| Crystal | Functional | Isotropic shear modulus [GPa] | Isotropic Young's modulus [GPa] | Isotropic Poisson's ratio | Elastic constant C11 [GPa] | Elastic constant C12 [GPa] | Elastic constant C13 [GPa] | lab value |
|---|---|---|---|---|---|---|---|---|
| baryte (BaSO4) | vdW-DF3-opt2 | 20.5 | 55.3 | 0.346 | 98.6 | 54.6 | 35.1 | shear modulus = 23.8 GPa (barite, isotropic polycrystal average), Young's modulus = 57.8 GPa (barite, polycrystal, natural massive barite), Poisson's ratio = 0.33 (barite, isotropic polycrystalline average) |